Simulation summary

Formula; Space group; Case; Functional; Remark; Result
titanium dioxide(B); C2/m; F atom occupying an O lattice site (F(O)), 4i position, fractional coordinates 0.13, 0, 0.5; r²SCAN with HSE06 band edges; further charges may be stable; "(1+/0) CTL above the VBM 3.85 eV; (1+/0) CTL below the CBM 0.53 eV"
Y3Al5O12; Ia-3d; P migration by the interstitial mechanism, garnet, charge -1; DFT-HSE06; In r2SCAN a form with the displaced host atom further from the guest, or the host further rearranged, lies up to 0.3 eV below the lowest compact form; three-dimensional migration energy 0.81 eV
LaTe0.5Bi0.5; Fm-3m; disordered solid solution; r²SCAN+rVV10; -; volume 35 A^3/atom
monoclinic rubidium ozonide (RbO3); P21/c; (001) face, O-terminated, with O and Rb beneath, from the bulk band edges; DFT-r2SCAN; -; E_vac − E_VBM 5.4 eV